Pb2GeSe3 in P-3m1, +1% biaxial strain in the (10-10) plane by PBEsol → total energy per atom referenced to zero strain 1.468 meV per atom, average in-plane stress (σxx + σyy)/2 (tensile > 0) 0.953 GPa
zirconium diselenide (ZrSe2), sheet, +2.4% uniaxial strain along the shortest lattice vector, other dimensions fixed by PBEsol → total energy per atom referenced to zero strain 4.577 meV per atom, uniaxial stress (tension positive) 1.525 N/m
Ge3Si7 in Cm, #8, strained +4.5% in shear between [001] and [010] by SevenNet-0 (machine-learned potential) → total energy per atom referenced to zero strain 4.735 meV per atom, σ_shear 1.573 GPa
WMo6C7 in P-6m2, +0.8% biaxial strain in the (11-20) plane by MACE-MPA-0 (machine-learned potential) → total energy per atom referenced to zero strain 2.984 meV per atom, average in-plane stress (σxx + σyy)/2 (tensile > 0) 5.798 GPa
Ga2AlN3 in P3m1, -1.6% biaxial strain in the (10-10) plane by PET-MAD-S 1.6 (machine-learned potential) → total energy per atom referenced to zero strain 7.040 meV per atom, average in-plane stress (σxx + σyy)/2 (tensile > 0) -6.525 GPa
FeBiI in Pmn21, -2.25% uniaxial strain along [001] by PET-OMat-S (machine-learned potential) → total energy per atom referenced to zero strain 3.976 meV per atom, σ (uniaxial, tension positive) -2.090 GPa
MgZn2O3 in P3m1, #156, -0.75% (0001) biaxial strain by PET-MAD-S 1.6 (machine-learned potential) → total energy per atom referenced to zero strain 1.075 meV per atom, average in-plane stress (σxx + σyy)/2 (tensile > 0) -1.970 GPa
ZrMoC2 in P4/mmm, #123, -0.75% (001) biaxial strain by PET-OMAD-S (machine-learned potential) → total energy per atom referenced to zero strain 2.458 meV per atom, average in-plane stress (σxx + σyy)/2 (tensile > 0) -4.718 GPa
LaSc2S4I in P4/mmm, #123, -2% uniaxial strain parallel to [100] by PBEsol → total energy per atom referenced to zero strain 1.806 meV per atom, σ (uniaxial, tension positive) -0.916 GPa
MgPb in Pmma, #51, +3% (001) biaxial strain by EAM (force field) (remark: doubtful: it relaxed to a cell whose proportions differ from the given one's by over 8%) → total energy per atom referenced to zero strain 8.057 meV per atom, average in-plane stress (σxx + σyy)/2 (tensile > 0) 1.605 GPa
CePd2Si2 in I4/mmm, #139, -2.4% (001) biaxial strain by LAK (remark: doubtful: it includes the strain energy of another functional's geometry) → total energy per atom referenced to zero strain 45.56 meV per atom
paraelectric lithium tantalate, -0.75% uniaxial strain parallel to [1-100] by PW91 → total energy per atom referenced to zero strain 0.431 meV per atom, σ (uniaxial, tension positive) -1.718 GPa
LaNdO3 in P3m1, +0.8% biaxial strain in the (0001) plane by SevenNet-l3i5 (machine-learned potential) → total energy per atom referenced to zero strain 1.434 meV per atom, average in-plane stress (σxx + σyy)/2 (tensile > 0) 1.773 GPa
Rb5CuSe3 in P-62m, #189, +2% (11-20) biaxial strain by r²SCAN → total energy per atom referenced to zero strain 1.648 meV per atom, average in-plane stress (σxx + σyy)/2 (tensile > 0) 0.322 GPa
Ba2ZrTiO6 in Fm-3m, #225, biaxially strained by +1.6% in the (110) plane, cell otherwise fixed by SevenNet-l3i5+D3(BJ) (machine-learned potential) → total energy per atom referenced to zero strain 8.265 meV per atom, average in-plane stress (σxx + σyy)/2 (tensile > 0) 5.720 GPa
Hf3ZrO8 in P1, #1, strained +4.5% in shear between [010] and [001] by r²SCAN → total energy per atom referenced to zero strain 7.386 meV per atom, σ_shear 4.501 GPa